Within r2SCAN+rVV10, the reaction SiH3* + H* → SiH2* + H2(g) (elimination from an adsorbed fragment; the group's H leaves with the other site's H) at the two atoms of one dimer (Ge-SiH3 and Ge-H) on otherwise H-saturated Ge(001)(2×1) (2.56 nm² surface cell) (remark: not checked against measurements; the path's product lies well above the lowest) is found to have a reaction energy (to the adsorbed products, before desorption) of 2.28 eV.

Within LAK on r2SCAN geometries, an O atom (bonded to 1 In and 3 Zn at 1.93 to 2.14 Å) in amorphous 1:3:6 indium-gallium-zinc oxide (non-defective cell, melt-quench realization 3) (remark: such values missed their lab check; a learned potential made the glass) is found to have a quadrupole coupling C_Q of ¹⁷O of -1.92 MHz.

A Ga atom (bonded to 5 O; to 4 O without the defect; 3.39 Å from the defect) at an O vacancy holding two H (charge +2; as one H on metal and a hydroxyl; the missing O was bonded to 2 In and 2 Zn; nearest metals In at 2.0 Å, In at 2.2 Å, Zn at 2.2 Å, Zn at 2.3 Å and Ga at 3.4 Å) in low-density amorphous InGaZnO4 (5.24 g/cm³) was studied in r2SCAN (remark: not checked against measurements; a learned potential made the glass; without the cell's charged background, about 0.2 eV higher per unit of positive charge; with the core hole its sign may differ), where its initial-state Ga 1s binding-energy shift (relative to its element's mean in the defect-free film) equals 0.43 eV and its initial-state Ga 1s binding-energy shift (relative to the same atom without the defect) equals 0.26 eV.

a van der Waals stack of two oppositely oriented SnSe2 monolayers in the AbC AcB arrangement (layers pressed together at 8 GPa, registry given from bottom to top, anions as capital letters) was studied in LDA (remark: not checked against measurements), where its valence band maximum relative to the vacuum above equals -5.678 eV and its conduction band minimum relative to the vacuum above equals -5.400 eV.

a Si dangling bond (backed by two O and one Si) with P in place of the Si near the interface of SiO2 on Si0.75Ge0.25(110) strained to Si (at a depth of 1.4 Å in amorphous SiO2 from interface 1) was studied in HISS (remark: one site in one model; not checked against measurements), where its passivation reaction energy (negative if exothermic) exchanging atoms with black P and Si (Fermi level at mid-gap of Si0.75Ge0.25) equals 0.57 eV.

A surface Ni atom (bonded to 4 Si, and to Cl and Zr of the adsorbate; level with the adsorbate-free surface's top heavy atom; one of 2 alike) beside intact adsorbed ZrCl4 on NiSi(010) (clean surface, Pnma indexing, b = shortest axis) (surface coverage 0.89 nm⁻²) was studied in r2SCAN ΔSCF on r2SCAN+rVV10 geometries (remark: its lab check passed, but had no case like this; the thin slab distorts; the surface is metastable, as it has a lower form; a bond of the surface opens), where its core-level Ni 2p3/2 binding-energy shift (relative to the substrate's own line) equals -1.00 eV, its initial-state part of the Ni 2p3/2 shift (relative to the substrate's own line) equals -0.83 eV and its final-state (screening) part of the Ni 2p3/2 shift (relative to the substrate's own line) equals -0.17 eV.

Within r2SCAN, a self-supporting film (orientation (110), thickness 0.67 nm) of W (Im-3m, cubic) (3 atomic layers thick, top surface covered by an ordered hydrogen overlayer at 7 atoms nm⁻², T = 300 K, current ∥ [1-1-1], from atomic-sphere projections) is found to have a share of the ballistic conductance (on the adsorbed H) of 0.3 %, a share of the ballistic conductance (layer 1 from the top) of 36.9 %, a share of the ballistic conductance (layer 2 from the top) of 19.6 % and a share of the ballistic conductance (layer 3 from the top) of 43.2 %.

RhF adsorbed on Rh(111) precovered with 9.9 AlF per nm² (1.01 nm² cell) was studied in rev-vdW-DF2 (remark: the layer rearranges into a higher form than its reference, and a lower one may exist; an adsorbed state may be short-lived), where its shortest bond from adsorbate Rh to surface Rh equals 2.72 Å and its Rh-F bond length within the adsorbate equals 1.96 Å.

Within ωB97X-D3(BJ), gaseous PtO3 (name: platinum trioxide) is found to have a harmonic wavenumber (mode 1 of 6 in ascending order) of 265 cm-1, a harmonic wavenumber (mode 2 of 6 in ascending order) of 273 cm-1, a harmonic wavenumber (mode 3 of 6 in ascending order) of 275 cm-1, a harmonic wavenumber (mode 4 of 6 in ascending order) of 869 cm-1, a harmonic wavenumber (mode 5 of 6 in ascending order) of 870 cm-1 and a harmonic wavenumber (mode 6 of 6 in ascending order) of 971 cm-1.

Within a collision-limit estimate on r2SCAN-D4//PBE0-D3(BJ), the gas-phase reaction Zn(iPr-amd)2 → Zn(iPr-amd) + iPr-amd (iPr-amd: N,N'-diisopropylacetamidinato) (remark: not checked against measurements) is found to have a log10 of an upper bound on the high-pressure rate constant in s⁻¹ (200 °C) of -17.9, a log10 of an upper bound on the high-pressure rate constant in s⁻¹ (300 °C) of -11.0 and a log10 of an upper bound on the high-pressure rate constant in s⁻¹ (400 °C) of -6.1.

A random O atom in amorphous In-Ga-Zn oxide (In:Ga:Zn = 1:1:2) (defect-free) was studied in r2SCAN with a full core hole (remark: such values missed their lab check; a learned potential made the glass), where its onset of the O K-edge absorption (where the cross-section reaches 0.25 Mb, with 1 eV broadening, calibrated to ZnO's measured peak, mean over the 6 sites where it's bonded to 1 In, 1 Ga and 1 Zn) equals 531.92 eV, its onset of the O K-edge absorption (where the cross-section reaches 0.25 Mb, with 1 eV broadening, calibrated to ZnO's measured peak, mean over the 5 sites where it's bonded to 1 In and 3 Zn) equals 532.06 eV, its centroid of the O K-edge absorption (over 528 to 548 eV, with 1 eV broadening, calibrated to ZnO's measured peak, mean over 32 sites) equals 538.55 eV, its centroid of the O K-edge absorption (over 528 to 548 eV, with 1 eV broadening, calibrated to ZnO's measured peak, lowest of 32 sites) equals 537.99 eV, its centroid of the O K-edge absorption (over 528 to 548 eV, with 1 eV broadening, calibrated to ZnO's measured peak, highest of 32 sites) equals 538.94 eV and its scatter (1σ) of the centroid of the O K-edge absorption (over 32 sites) equals 0.22 eV.

Within r2SCAN on r2SCAN+rVV10 geometries, a surface Ru atom (bonded to 9 Ru, and to O of the adsorbate; 1.2 Å below the adsorbate-free surface's top heavy atom) beside intact adsorbed O3 on Ru(0001), with a quarter layer of O in hcp hollows (2×2) (coverage 0.99 per nm²) (remark: at best metastable, as a reacted form is lower) is found to have a Bader charge of Ru (ground state) of 0.26 e and a Bader charge of Ru (with the core hole, counting its charge) of -0.06 e.